Computed values

compound, case, method, remark, result
"Si0.5Ge0.5(100)-(2×1), with one F on each dimer atom", "etch step H(g) → H (on the site's neighbour Si), with the surface's Si-Si parted (the first reaction of H• near the Si-Si back bond of (*Ge)(*GeF)(*Si)SiF), near the site: one Si that starts bonded to Si at 2.35, Si at 2.36, Si at 2.37 and Ge at 2.40 Å, 1.22 nm² cell", RPBE//r2SCAN+rVV10, not checked against measurements; one random arrangement of the alloy, reaction energy from separated reactants to product -0.88 eV
H2* → 2 H* on Al-terminated RuAl(100) with 5.6 Cl atoms per nm² preadsorbed, 1.07 nm² cell, r2SCAN+rVV10//rev-vdW-DF2, not checked against measurements; the search may have missed a lower arrangement of the layer, "reaction energy relative to isolated adsorbed species, without coadsorbate interactions -0.72 eV"
bare Co(0001) facet, "reaction AlMe3 → AlMe2* + Me* (dissociative adsorption), 0.84 nm² cell", RPBE//r2SCAN+rVV10, not checked against measurements, "product energy referenced to the separated reactants, at the energetically preferred site found -0.42 eV"
reaction Al(CH3CH(CH2)CH3)2* → Al(CH3CH(CH2)CH3)* + CH3CH(CH2)CH3* on Al-terminated NiAl(100), -, RPBE//rev-vdW-DF2, this method puts whole depositions too far uphill, "reaction energy relative to isolated adsorbed species, without coadsorbate interactions -1.08 eV"
clean InP(110), "etch step (*F)(*P)(*PF)2InF2 → the surface without it + InF3(g) (InF3 leaving; once the site has reacted with 3 F2), 1.47 nm² cell", r2SCAN+rVV10, not checked against measurements; other bonds change too, ΔE_rxn including desorption of the products 2.70 eV; desorption energy of the gaseous reaction product 2.19 eV
CH2CCHCHCHCCH* → CHCCHCHCHCCH* + H* on Rh(100), -, RPBE//rev-vdW-DF2, not checked against measurements, "reaction energy relative to isolated adsorbed species, without coadsorbate interactions -0.37 eV"
otherwise H-covered InN(0001), "reaction SiH4(g) + NH2* → NH(SiH3)* + H2(g) (exchange with a surface group; the molecule's Si atom gives one of its own H atoms to the leaving group, and takes the surface's) at a surface In atom, H on three top atoms in four, a neighbouring In bears H, 1.30 nm² cell", HSE06-D3(BJ)//r2SCAN+rVV10, not checked against measurements; the surface rearranged as it relaxed, "net reaction energy including product desorption, from separated reactants to separated products -0.36 eV"
"B/P co-doped amorphous silica (3 B and 2 P per 14 Si, Si28B6P4O75 supercell)", "reaction P=O + H2 → P(H)-OH of one molecule with one P=O bond, lowest found in a search over such bonds", PBE0-D3(BJ) on r2SCAN+rVV10 geometries, the same calculation in r2SCAN+rVV10 missed its lab check on reaction energies; the glass is a bond-switching model, ΔE_r with respect to the isolated gas molecule and the empty glass host (exothermic if < 0) 0.23 eV
the reaction IrCp(CO)2* → IrCp(CO)* + CO* on Ir(100), -, RPBE//rev-vdW-DF2, "this method puts whole depositions too far uphill; an adsorbate's ring lies on the surface, and has nearly left its metal", "reaction energy relative to isolated adsorbed species, without coadsorbate interactions -0.52 eV"
amorphous InGaZnO4, "reaction In-O + NH3 → In-NH2 + H-O of one molecule with one In-O bond, at one 2.14 Å bond picked as typical, with the attacked In bonded to 6 O, and the leaving O to 1 Ga and 2 In at angles of 120° and 131° to the bond", r2SCAN+rVV10, this method missed its lab check on reaction energies; a learned potential made the glass; other bonds change too; the search is unsure in glasses with a metal, ΔE_r with respect to the isolated gas molecule and the empty glass host (exothermic if < 0) 1.33 eV
organosilicate glass (SiCOH) with CH2 as a quarter of its bridges (modelled as Si32C16O48H32), "reaction Si-C + CH3OH → Si-OCH3 + H-C of one molecule with one Si-C bond, at one 1.86 Å bond picked for a low transition state, with the attacked Si bonded to 3 O and 1 C, and the leaving C to 2 H and 2 Si at angles of 110°, 110° and 112° to the bond", r2SCAN on r2SCAN+rVV10 geometries, the same calculation in r2SCAN+rVV10 missed its lab check on reaction energies; the glass is a bond-switching model, ΔE_r with respect to the isolated gas molecule and the empty glass host (exothermic if < 0) -0.58 eV
reaction AlH(N(CH3)2)* → Al(N(CH3)2)* + H* on Al-terminated D023-ZrAl3(110), -, RPBE//rev-vdW-DF2, this method puts whole depositions too far uphill, "reaction energy relative to isolated adsorbed species, without coadsorbate interactions 0.27 eV"
the reaction HfHCp(NH)Cl* → HfHCpCl* + NH* on Hf/N-terminated HfN(100), -, r2SCAN+rVV10//rev-vdW-DF2, this method puts whole depositions too far uphill, "reaction energy relative to isolated adsorbed species, without coadsorbate interactions 1.40 eV"
elementary step *CH3CH2CH2CH2 → *CH3CH2CH2CH + *H over Sc/Si-terminated ScSi(010) (lattice parameters ordered c < a < b), -, RPBE//rev-vdW-DF2, not checked against measurements, "reaction energy relative to isolated adsorbed species, without coadsorbate interactions 1.03 eV"
otherwise H-covered Ge(001) with a (2×1) reconstruction, "reaction SiH2CH3* + H* → SiH2* + CH4(g) (elimination from an adsorbed fragment; the group's CH3 leaves with the other site's H) at neighbouring atoms of two dimers in one row (Ge-SiH2CH3 and Ge-H), 2.56 nm² cell", HSE06-D3(BJ)//r2SCAN+rVV10, not checked against measurements, "ΔE_r at the best site identified, products at infinite separation 0.88 eV"
SiH3SiH2SiH2* dissociation into SiH2SiH2* and SiH3* on the Co/Si-terminated CoSi2(110) surface, -, optB88-vdW//rev-vdW-DF2, not checked against measurements; a bond is so stretched that an adsorbate may be little more than its pieces, "reaction energy relative to isolated adsorbed species, without coadsorbate interactions -0.94 eV"
slab of Si(110) whose top-layer atoms are each capped with one H, "etch step (*Si)SiCl3 → *SiCl + SiCl2(g) (SiCl2 leaving; once the site has reacted with 2 HCl), 1.25 nm² cell", HSE06-D3(BJ)//r2SCAN+rVV10 with a ωB97M-V cluster correction, r2SCAN+rVV10 missed its lab check on desorption; may include the relief of strain in an etched pit; other bonds change too, ΔE for the reaction giving separated products -0.58 eV; energy required to desorb the volatile reaction product 0.47 eV
the reaction cyclo[CH(SiH2)CHCHCHCH]* → (Cp)* + SiH2* on Si-terminated Mo5Si3(110), -, RPBE//rev-vdW-DF2, not checked against measurements, "reaction energy relative to isolated adsorbed species, without coadsorbate interactions 0.53 eV"
"CH3N(CH2)CH2* → CH2N(CH2)CH2* + H* step on a η2-CuAl(001) slab with Al/Cu termination, Miller indices referred to axes b < c < a", -, rev-vdW-DF2, not checked against measurements, "reaction energy relative to isolated adsorbed species, without coadsorbate interactions 0.71 eV"
Cl elimination from adsorbed Si2Cl6 to adsorbed SiCl2SiCl3 on Si-terminated ZrSi2(021) (lattice axes c < a < b), -, RPBE//rev-vdW-DF2, "not checked against measurements; an adsorbed state has a lower form, perhaps behind a barrier", "reaction energy relative to isolated adsorbed species, without coadsorbate interactions -0.96 eV"
amorphous Zr2Al2O7, "reaction Al-O + H2 → Al-H + H-O of one molecule with one Al-O bond, at one 1.81 Å bond picked for a low transition state, with the attacked Al bonded to 5 O, and the leaving O to 1 Al and 2 Zr at angles of 101° and 125° to the bond", PBE0-D3(BJ) on r2SCAN+rVV10 geometries, the same calculation in r2SCAN+rVV10 missed its lab check on reaction energies; a learned potential made the glass; other bonds change too; the search is unsure in glasses with a metal; the attacked bond doesn't fully break, ΔE_r with respect to the isolated gas molecule and the empty glass host (exothermic if < 0) 0.80 eV
"P-doped silica glass (PSG, atomic P/Si = 1/8, Si32P4O74 supercell)", "reaction Si-O + H2S → Si-SH + H-O of one molecule with one Si-O bond, at one 1.63 Å bond picked for a low product, with the attacked Si bonded to 4 O, and the leaving O to 2 Si at an angle of 137° to the bond", r2SCAN on r2SCAN+rVV10 geometries, the same calculation in r2SCAN+rVV10 missed its lab check on reaction energies; the glass is a bond-switching model, ΔE_r with respect to the isolated gas molecule and the empty glass host (exothermic if < 0) 0.38 eV
Nb2O5 glass, "reaction Nb-O + H2S → Nb-SH + H-O of one molecule with one Nb-O bond, at one 2.01 Å bond picked as typical, with the attacked Nb bonded to 5 O, and the leaving O to 2 Nb at an angle of 141° to the bond", r2SCAN+rVV10, this method missed its lab check on reaction energies; a learned potential made the glass; the search is unsure in glasses with a metal; the attacked bond doesn't fully break, ΔE_r with respect to the isolated gas molecule and the empty glass host (exothermic if < 0) 0.80 eV
the reaction CH3C* → CH2C* + H* on Al-terminated Ni2Al3(10-11), -, rev-vdW-DF2, not checked against measurements, "reaction energy relative to isolated adsorbed species, without coadsorbate interactions 0.29 eV"
"SiF2(ads) → SiF(ads) + F(ads) on HfSi(210) (Si termination, b < c < a setting)", -, rev-vdW-DF2, not checked against measurements, "reaction energy relative to isolated adsorbed species, without coadsorbate interactions -0.02 eV"
"hydroxylated tetragonal SrTiO3 (001), SrO termination, with bridging OH (shared by two Sr) at 3.3 per nm² and lattice OH at 3.3 per nm²", "etch step *Ti + *OH + HF(g) → *Ti-F + H2O(g) (HF turning OH into H2O, with its F going to Ti), 1.21 nm² cell", r2SCAN+rVV10, "not checked against measurements; the surface is metastable, as it has a lower form", reaction energy ΔE = E(separated products) − E(separated reactants) -0.31 eV
porous organosilicate glass (SiCOH) with two methyl groups to three Si (modelled as Si27C18O45H54), "reaction Si-O + H2S → Si-SH + H-O of one molecule with one Si-O bond, at one 1.63 Å bond picked for a low transition state, with the attacked Si bonded to 3 O and 1 C, and the leaving O to 2 Si at an angle of 144° to the bond", rev-vdW-DF2 on r2SCAN+rVV10 geometries, the same calculation in r2SCAN+rVV10 missed its lab check on reaction energies; the glass is a bond-switching model, ΔE_r with respect to the isolated gas molecule and the empty glass host (exothermic if < 0) 0.29 eV
CoCl2* dissociation to CoCl* and Cl* on the Al/Co-terminated CoAl(110) surface at a preadsorbed CH3CH(CH2)CH3 coverage of 3.3 nm⁻², 0.91 nm² cell, optB88-vdW//rev-vdW-DF2, this method puts whole depositions too far uphill, "reaction energy relative to isolated adsorbed species, without coadsorbate interactions -1.02 eV"
GeSe glass, "reaction Ge-Ge + H2S → Ge-SH + H-Ge of one molecule with one Ge-Ge bond, at one 2.5 Å bond picked for a low product and as typical, with the attacked Ge bonded to 3 Se and 1 Ge, and the leaving Ge to 4 Ge at angles of 82°, 107° and 112° to the bond", PBE0-D3(BJ) on r2SCAN+rVV10 geometries, the same calculation in r2SCAN+rVV10 missed its lab check on reaction energies; a learned potential made the glass, ΔE_r with respect to the isolated gas molecule and the empty glass host (exothermic if < 0) 0.15 eV
the reaction SiCl3I* → SiCl3* + I* on Si/Ti-terminated C54-TiSi2(131) (axes a < b < c), -, r2SCAN+rVV10//rev-vdW-DF2, not checked against measurements; an adsorbate has partly split, "reaction energy relative to isolated adsorbed species, without coadsorbate interactions -1.39 eV"
LaAlO3 glass, "reaction La-O + CH3OH → La-OCH3 + H-O of one molecule with one La-O bond, at one 2.64 Å bond picked as typical, with the attacked La bonded to 7 O, and the leaving O to 2 Al and 1 La at angles of 92° and 113° to the bond", r2SCAN on r2SCAN+rVV10 geometries, the same calculation in r2SCAN+rVV10 missed its lab check on reaction energies; a learned potential made the glass; other bonds change too; the search is unsure in glasses with a metal; the attacked bond doesn't fully break, ΔE_r with respect to the isolated gas molecule and the empty glass host (exothermic if < 0) 2.57 eV
reaction Ru(acac)2(CO)2* → Ru(acac)2(CO)* + CO* on Ru(10-15), acac: acetylacetonate, rev-vdW-DF2, this method puts whole depositions too far uphill, "reaction energy relative to isolated adsorbed species, without coadsorbate interactions -2.26 eV"